Calculated properties

GaP, Sn(P) center, total magnetization (μB): 2 for q = +1, 1 for q = 0 | DD-r2SCAN (remark: the spin is unsure; such values missed their lab check) | 0 K emission peak width (FWHM) for capture of a CBM electron by the +1 charge state: 0.18 eV
the reaction HfNI3* → HfI3* + N* on Hf/N-terminated HfN(100) | RPBE//rev-vdW-DF2 (remark: this method puts whole depositions too far uphill) | reaction energy relative to isolated adsorbed species, without coadsorbate interactions: 2.76 eV
H-terminated diamond(001)-(2×1), reaction SiH3(g) + H* → SiH4(g) (abstraction by a radical) at a surface C atom, in-plane supercell area 1.01 nm² | ωB97M-V//r2SCAN+rVV10 with a CCSD(T) cluster correction (remark: r2SCAN+rVV10 missed its lab check on barriers) | activation barrier from the adsorbed state: 0.90 eV | energy of the transition state above the separated reactants: 0.71 eV | reverse barrier from the adsorbed products: 0.30 eV | energetic span δE, max(Ej − Ei) with state j after state i, desorption included: 0.90 eV
bare hexagonal La₂O₃(0001) surface, surface O atom (bonded to 3 La, and to B of the adsorbate; 0.1 Å above the adsorbate-free surface's top heavy atom) beside reacted B2H6 (rearranged), areal coverage of 0.83 per square nanometer | r2SCAN on r2SCAN+rVV10 geometries (remark: other products may be lower; a little less sure, as it converged slowly) | Bader atomic charge q(O) in the core-hole final state, hole charge counted: -0.91 e
Sn at one Si site 5.1 Å deep in the Si-terminated C49-TiSi₂(021) slab, cell axes ordered a < c < b | rev-vdW-DF2 (remark: the real surface would probably be partly covered by its own adatoms) | vertical offset of Sn above the highest atoms of the clean substrate: -5.05 Å | Sn displacement from the ideal lattice site: 0.05 Å | shortest Sn–Si distance: 2.65 Å | shortest Sn–Ti distance: 2.72 Å | q_Bader(Sn): -0.21 e | Δr_max (host atoms): 0.17 Å
La,Sc-codoped polar orthorhombic (Pca2_1) ZrO₂ with La on 3.12% and Sc on 3.12% of the cation sites and compensating vacancies on 1.56% of the O sites, fully relaxed at zero stress, one Zr₃₀LaScO₆₃ special quasirandom structure, uniform switching path that exchanges the polar and spacer layers | DFT-LDA (remark: not checked against measurements) | polarization switching barrier: 35.6 meV per formula unit | reaction energy of polarization switching, E_final − E_initial, without dopant rearrangement: 18.7 meV per formula unit | Ps along c (ΔP/2): 50.6 μC/cm²
a-In–Ga–Zn–O with cation ratio In:Ga:Zn = 1:4:1, O atom (bonded to 1 In and 2 Ga; 2.52 Å from the defect) (the higher in coupling of 2 such) at an O vacancy holding one H (charge -1; as H on metal; the missing O was bonded to 1 In and 2 Ga; nearest metals Ga at 1.8 Å, Ga at 2.0 Å, In at 2.5 Å, Zn at 3.3 Å and Ga at 3.4 Å) | LAK on r2SCAN geometries (remark: such values missed their lab check; a learned potential made the glass; it may ionize in a larger cell; metals trap two of the electrons, and in HSE06 such forms are almost never as stable as charge +1) | NQCC C_Q for ¹⁷O: 4.70 MHz
clean β-Ga₂O₃(010) surface, etch step *Ga + *OH + HBr(g) → *Ga-Br + H2O(g) (HBr turning OH into H2O; once the site has reacted with 1 HBr), A_cell = 1.37 nm² | HSE06-D3(BJ)//r2SCAN+rVV10 (remark: not checked against measurements; a barrierless path may exist; the barrier may be largely the molecule's release from another site; the surface is metastable, as it has a lower form) | energy barrier from the adsorbed reactants to the transition state: 0.58 eV | ΔETS vs. isolated reactants: -0.13 eV | reverse barrier from the adsorbed products: 1.36 eV